First-principles data

Calculations on Mg<sub>2</sub>Hg<sub>2</sub>SSe<sub>3</sub> (space group #160) with PBE0 yield a volume per atom of 26.9 Å³ per atom.
With GGA-PBEsol, we obtain for NiIn<sub>2</sub>O<sub>4</sub> (space group #74) a R(589 nm) of 18.56 %, an optical constant n at 589 nm of 2.442, an imaginary part of the refractive index at 589 nm of 0.381, an optical constant n at 193 nm of 1.698 and an imaginary part of the refractive index at 193 nm of 0.694.
Calculations on Co6PtNi (space group C2/m) (+2.4% uniaxial strain along [100]) with EAM (force field) yield a volume per atom of 11.5 Å³ per atom.
Calculations on Ag3Te6BrCl2 (space group P1) (at 3 GPa) with GGA-PBEsol yield a calculated density of 6.818 g/cm³, a mean NN distance of 2.738 angstrom, a shortest Cl–neighbor distance in the first coordination shell of 2.804 angstrom, a maximum distance from Cl to its first-shell neighbors of 2.929 angstrom and a relative volume variation of -10.99 %.
Calculations on La3CdO (space group Pm-3m) with GGA-PBEsol yield a density of states N(E) averaged over approximately E<sub>F</sub> ± 0.2 eV of 0.706 states/eV per atom.
With GGA-PBEsol, we obtain for Fe<sub>6</sub>MnGe (space group #123) a net magnetic moment μ of 1.54 Bohr magnetons per atom.
Calculations on HfAlN (space group #129) with HSE yield a calculated energy gap of 0.00 eV.
With HSE, we obtain for TiCu<sub>5</sub> (space group #216) (under uniaxial strain of +0.5% in the [110] direction) a density of states N(E) averaged over approximately E<sub>F</sub> ± 0.2 eV of 0.488 states/eV per atom, a strain energy of 0.173 meV/atom and a σ (uniaxial, tension positive) of 0.861 GPa.
Calculations on COSe (space group R3m) with rVV10 yield an incompressibility of 9 GPa.
With r2SCANh, we obtain for AuSb3O6 (space group P2/m) a calculated minimum vertical band gap of 1.465 eV.
With GGA-PBEsol, we obtain for MnO (space group #166) (ε<sub>biax</sub> = -3.6% in the (0001) plane) (remark: doubtful) an average of the two in-plane principal stresses (tension taken as positive) of -10.07 GPa.
Calculations on Pb<sub>3</sub>ZrTiRuO<sub>9</sub> (space group #38) with TASK yield a net magnetic moment μ of 0.13 Bohr magnetons per atom.